MoW2Si6 (C222, no. 21), +2.25% shear strain between [100] and [001] / revPBE / calculated band gap: 0.0 eV
Al2GaInN4 (Cm, no. 8) / DFT-PBE / calculated band gap: 1.8 eV
TiHfS4 (P-3m1, no. 164) / optB88-vdW / calculated band gap: 0.3 eV
InSbTe3 (R3m, no. 160) / TPSS / calculated band gap: 0.0 eV
AlGaIn2P4 (Cm, no. 8) / GW (G0W0 from PBEsol) / calculated band gap: 1.9 eV; vs experiment: Al0.25Ga0.25In0.5P (alloy, F-43m): band gap = 2.25 eV (disordered alloy, at direct-indirect crossover composition)
InY2N3 (P-3m1, no. 164) / TPSS / calculated band gap: 1.3 eV
SnSiO4 (P21/c), +2.4% biaxial strain in the (001) plane, other dimensions held / GLLB-SC / calculated band gap: 3.9 eV
CdS (P63mc), at 12 GPa / HSEsol / calculated band gap: 2.4 eV; vs experiment: CdS (phase not stated) at ambient pressure: band gap = 2.42 eV (direct, bulk)
AlInN2 (P-6m2, no. 187) / HSE06@PBE / calculated band gap: 1.7 eV; vs experiment: Al0.5In0.5N (alloy, wurtzite, P63mc): optical gap = 2.56 eV (film, sputtered on sapphire, degenerate n-type 10^20-10^21 cm-3, Burstein-Moss shifted)
Al2ScInN4 (P2/m), +0.8% uniaxial strain along [001] / SCAN / calculated band gap: 2.3 eV
Pb3Sn2S5 (C2/m) / hybrid DFT (HSE06) / calculated band gap: 0.3 eV
LiAsCr4O8 (Imm2, no. 44) / hybrid DFT (HSE06) / calculated band gap: 2.6 eV
SrBaO2 (R-3m, no. 166), -3.6% biaxial strain in the (11-20) plane / BLYP / calculated band gap: 2.4 eV
SbPbS2 (P63/mmc, no. 194) / AM05 / calculated band gap: 0.0 eV
ScInNa2O4 (P-3m1, no. 164) / DFT-PBEsol / calculated band gap: 1.3 eV
AlIn5N6 (R3, no. 146), -2.4% biaxial strain in the (0001) plane / HSE06@PBE / calculated band gap: 1.1 eV
Co3Fe (P4/mmm, no. 123), +1% biaxial strain in the (001) plane / DFT-PBEsol / calculated band gap: 0.0 eV
Ga4SeS3 (P3m1, no. 156), -2.4% uniaxial strain along [1-100] / HSE06@PBE / calculated band gap: 2.0 eV
In2HfWO7 (Cm) / LAK / calculated band gap: 0.0 eV
delafossite LuAgO2 (R-3m) / HSE06@PBE / calculated band gap: 3.5 eV
lanthanum metaborate (LaB3O6) (C2, no. 5) / GW (G0W0 from PBE) (remark: doubtful) / calculated band gap: 10.0 eV
rhombohedral indium(III) oxide, +3.6% biaxial strain in the (0001) plane, other dimensions held / HSE06@PBE / calculated band gap: 1.8 eV; vs experiment: unstrained In2O3 (corundum (α), R-3c): optical gap = 3.7 eV
SiGe3 (P-4m2), -2% biaxial strain in the (001) plane / GLLB-SC / calculated band gap: 0.4 eV
spinel cadmium chromite (Fd-3m, no. 227) / DFT-PBEsol / calculated band gap: 0.8 eV